Calculated properties

Task: estimate the r²SCAN + harmonic transition-state theory result for migration of the Br interstitial in cubic RuSi (Pm3̄m, cubic) (Br kicks out Si and takes its lattice site en route) (remark: not checked against measurements; the small cell strains the interstitial, raising its energy; the small cell strains the saddle, raising its energy; one saddle of the network is mostly a move of host atoms, with an assumed prefactor; the barrier differs much at the rougher settings that chose the path; most of the impurity would be trapped at vacancies, so a measured diffusivity would be lower).
Answer: log10 of the diffusivity in m²/s (100 °C) -22.4, log10 of the diffusivity in m²/s (400 °C) -15.5, log10 of the diffusivity in m²/s (800 °C) -12.5, activation energy of diffusion (Arrhenius slope at 400 °C) 1.11 eV and log10 of the diffusion prefactor D0 in m²/s (400 °C) -7.2

Task: estimate the PBEsol + harmonic transition-state theory on rescaled r²SCAN geometries and vibrations result for migration of the P interstitial in cubic OsAl (Pm3̄m, cubic) (remark: not checked against measurements; most of the impurity would be trapped at vacancies, so a measured diffusivity would be lower).
Answer: log10 of the diffusivity in m²/s (100 °C) -12.6, log10 of the diffusivity in m²/s (400 °C) -9.7, log10 of the diffusivity in m²/s (800 °C) -8.3, activation energy of diffusion (Arrhenius slope at 400 °C) 0.48 eV and log10 of the diffusion prefactor D0 in m²/s (400 °C) -6.1

Q: What does r²SCAN + harmonic transition-state theory give for migration of the S interstitial in cubic TaC (Fm3̄m, cubic) (host C pushed off its site and replaced by S in the relaxed initial state) (remark: not checked against measurements; the small cell strains the interstitial, raising its energy; the small cell strains the saddle, raising its energy; most of the impurity would be trapped at vacancies, so a measured diffusivity would be lower)?
A: The log10 of the diffusivity in m²/s (100 °C) is -48.6, the log10 of the diffusivity in m²/s (400 °C) is -30.2, the log10 of the diffusivity in m²/s (800 °C) is -21.6, the activation energy of diffusion (Arrhenius slope at 400 °C) is 3.06 eV and the log10 of the diffusion prefactor D0 in m²/s (400 °C) is -7.3.

Q: What does r²SCAN+rVV10 + harmonic transition-state theory on rescaled r²SCAN geometries and vibrations give for migration of the S interstitial in hexagonal Ti₅Si₃ (P6₃/mcm, hexagonal) (slowest axis, ∥ (001) plane) (remark: not checked against measurements; a lower path may have been missed)?
A: The log10 of the diffusivity in m²/s (100 °C) is -90.2, the log10 of the diffusivity in m²/s (400 °C) is -52.1, the log10 of the diffusivity in m²/s (800 °C) is -34.5, the activation energy of diffusion (Arrhenius slope at 400 °C) is 6.33 eV and the log10 of the diffusion prefactor D0 in m²/s (400 °C) is -4.7.

Q: What does PBEsol + harmonic transition-state theory on rescaled r²SCAN geometries and vibrations give for migration of the P interstitial in orthorhombic ZrSi₂ (Cmcm, orthorhombic) (P on the Si site with that atom kicked out in the ground state, along the fastest diffusion direction, [100]) (remark: not checked against measurements; one saddle of the network is mostly a move of host atoms, with an assumed prefactor; a lower path may have been missed; most of the impurity would be trapped at vacancies, so a measured diffusivity would be lower)?
A: The log10 of the diffusivity in m²/s (100 °C) is -20.2, the log10 of the diffusivity in m²/s (400 °C) is -14.2, the log10 of the diffusivity in m²/s (800 °C) is -11.5, the activation energy of diffusion (Arrhenius slope at 400 °C) is 0.98 eV and the log10 of the diffusion prefactor D0 in m²/s (400 °C) is -6.9.

Q: What does RPBE + harmonic transition-state theory on rescaled r²SCAN geometries and vibrations give for migration of the F interstitial in hexagonal NbB₂ (P6/mmm, hexagonal) (easiest diffusion direction, lying in (001)) (remark: not checked against measurements; the real crystal is probably full of vacancies, unlike this ideal one; most of the impurity would be trapped at vacancies, so a measured diffusivity would be lower)?
A: The log10 of the diffusivity in m²/s (100 °C) is -12.3, the log10 of the diffusivity in m²/s (400 °C) is -9.9, the log10 of the diffusivity in m²/s (800 °C) is -8.8, the activation energy of diffusion (Arrhenius slope at 400 °C) is 0.40 eV and the log10 of the diffusion prefactor D0 in m²/s (400 °C) is -6.9.

Task: estimate the r²SCAN + harmonic transition-state theory result for migration of the He interstitial in orthorhombic Ni₂Si (Pnma, orthorhombic) (along the [010] axis of maximum diffusivity) (remark: not checked against measurements; an unconverged hop may be higher; most of the impurity would be trapped at vacancies, so a measured diffusivity would be lower).
Answer: log10 of the diffusivity in m²/s (100 °C) -11.1, log10 of the diffusivity in m²/s (400 °C) -8.8, log10 of the diffusivity in m²/s (800 °C) -7.7, activation energy of diffusion (Arrhenius slope at 400 °C) 0.39 eV and log10 of the diffusion prefactor D0 in m²/s (400 °C) -5.9

Q: What does r²SCAN+rVV10 + harmonic transition-state theory on rescaled r²SCAN geometries and vibrations give for migration of the F interstitial in tetragonal RuO₂ (P4₂/mnm, tetragonal) (along the [001] axis of maximum diffusivity) (remark: not checked against measurements; run without spin, though r2SCAN would give the crystal moments; one saddle of the network is mostly a move of host atoms, with an assumed prefactor; an unconverged hop may be higher; a lower path may have been missed; most of the impurity would be trapped at vacancies, so a measured diffusivity would be lower)?
A: The log10 of the diffusivity in m²/s (100 °C) is -9.2, the log10 of the diffusivity in m²/s (400 °C) is -8.4, the log10 of the diffusivity in m²/s (800 °C) is -8.0, the activation energy of diffusion (Arrhenius slope at 400 °C) is 0.13 eV and the log10 of the diffusion prefactor D0 in m²/s (400 °C) is -7.4.

Task: estimate the r²SCAN+rVV10 + harmonic transition-state theory on rescaled r²SCAN geometries and vibrations result for migration of the C interstitial in trigonal V₂N (P3̄1m, trigonal) (C kicks out N and occupies its site en route, direction of slowest transport, parallel to the (001) plane) (remark: not checked against measurements; the lowest interstitial has a host atom off its site, which may take a high barrier to reach; in the undisturbed crystal it would dissolve less, bind to vacancies more strongly and perhaps move faster; one saddle of the network is mostly a move of host atoms, with an assumed prefactor).
Answer: log10 of the diffusivity in m²/s (100 °C) -43.2, log10 of the diffusivity in m²/s (400 °C) -26.9, log10 of the diffusivity in m²/s (800 °C) -19.4, activation energy of diffusion (Arrhenius slope at 400 °C) 2.69 eV and log10 of the diffusion prefactor D0 in m²/s (400 °C) -6.8

Q: What does RPBE + harmonic transition-state theory on rescaled r²SCAN geometries and vibrations give for migration of the H interstitial in hexagonal Ta₅N₆ (P6₃/mcm, hexagonal) (∥ [001] (fastest axis), w/o tunneling) (remark: not checked against measurements; the real crystal is probably full of vacancies, unlike this ideal one; most of the impurity would be trapped at vacancies, so a measured diffusivity would be lower)?
A: The log10 of the diffusivity in m²/s (100 °C) is -24.5, the log10 of the diffusivity in m²/s (400 °C) is -16.2, the log10 of the diffusivity in m²/s (800 °C) is -12.2, the activation energy of diffusion (Arrhenius slope at 400 °C) is 1.40 eV and the log10 of the diffusion prefactor D0 in m²/s (400 °C) is -5.7.

Q: What does r²SCAN + harmonic transition-state theory give for O migration by the interstitial mechanism in TaN (P-62m) (on the way O takes a site of N and pushes that atom out, in the fastest direction, within the (001) plane) (remark: not checked against measurements; a lower path may have been missed)?
A: The log10 of the diffusivity in m²/s (100 °C) is -72.2, the log10 of the diffusivity in m²/s (400 °C) is -42.3, the log10 of the diffusivity in m²/s (800 °C) is -28.4, the activation energy of diffusion (Arrhenius slope at 400 °C) is 4.98 eV and the log10 of the diffusion prefactor D0 in m²/s (400 °C) is -5.0.

Q: What does PBEsol + harmonic transition-state theory on rescaled r²SCAN geometries and vibrations give for migration of the N interstitial in hexagonal WC (P6̄m2, hexagonal) (N sits on an C site and kicks that C out at equilibrium, in the fastest direction, diffusion close to isotropic) (remark: not checked against measurements; a lower path may have been missed; most of the impurity would be trapped at vacancies, so a measured diffusivity would be lower)?
A: The log10 of the diffusivity in m²/s (100 °C) is -37.4, the log10 of the diffusivity in m²/s (400 °C) is -23.2, the log10 of the diffusivity in m²/s (800 °C) is -16.5, the activation energy of diffusion (Arrhenius slope at 400 °C) is 2.38 eV and the log10 of the diffusion prefactor D0 in m²/s (400 °C) is -5.3.

Q: What does PBEsol + harmonic transition-state theory on rescaled r²SCAN geometries and vibrations give for an extra O atom in amorphous TiSi (mean over cells, no tunneling) (remark: not checked against measurements; a site's energy may be too low, if the glass itself settled; a most stable site has a host atom moved to another place, and a lower one may have been missed; for H in metallic glasses such barriers are mostly above the measured ones; a learned potential made the glass; may be off by several orders of magnitude)?
A: The log10 of the diffusivity in m²/s (25 °C) is -40.8, the log10 of the diffusivity in m²/s (100 °C) is -33.9 and the log10 of the diffusivity in m²/s (400 °C) is -21.7.

Task: estimate the PBEsol + harmonic transition-state theory on rescaled r²SCAN geometries and vibrations result for migration of the B interstitial in hexagonal Zr (P6₃/mmc, hexagonal) (slowest direction, parallel to [001]) (remark: the same calculation in r2SCAN missed its lab check on diffusivities).
Answer: log10 of the diffusivity in m²/s (100 °C) -24.8, log10 of the diffusivity in m²/s (400 °C) -16.4, log10 of the diffusivity in m²/s (800 °C) -12.4, activation energy of diffusion (Arrhenius slope at 400 °C) 1.41 eV and log10 of the diffusion prefactor D0 in m²/s (400 °C) -5.8

Q: What does RPBE + harmonic transition-state theory on rescaled r²SCAN geometries and vibrations give for migration of the Br interstitial in orthorhombic IrSi (Pnma, orthorhombic) (Br sitting on an Si site, Si displaced, lowest-diffusivity direction, parallel to [001]) (remark: not checked against measurements; the lowest interstitial has a host atom off its site, which may take a high barrier to reach; the small cell strains the interstitial, raising its energy; the small cell strains the saddle, raising its energy; most of the impurity would be trapped at vacancies, so a measured diffusivity would be lower)?
A: The log10 of the diffusivity in m²/s (100 °C) is -27.5, the log10 of the diffusivity in m²/s (400 °C) is -18.4, the log10 of the diffusivity in m²/s (800 °C) is -14.3, the activation energy of diffusion (Arrhenius slope at 400 °C) is 1.49 eV and the log10 of the diffusion prefactor D0 in m²/s (400 °C) is -7.3.

Task: estimate the PBEsol + harmonic transition-state theory on rescaled r²SCAN geometries and vibrations result for migration of the He interstitial in cubic Ni₃Al (Pm3̄m, cubic) (remark: not checked against measurements; run without spin, though r2SCAN would give the crystal moments; most of the impurity would be trapped at vacancies, so a measured diffusivity would be lower).
Answer: log10 of the diffusivity in m²/s (100 °C) -16.0, log10 of the diffusivity in m²/s (400 °C) -11.4, log10 of the diffusivity in m²/s (800 °C) -9.3, activation energy of diffusion (Arrhenius slope at 400 °C) 0.76 eV and log10 of the diffusion prefactor D0 in m²/s (400 °C) -5.8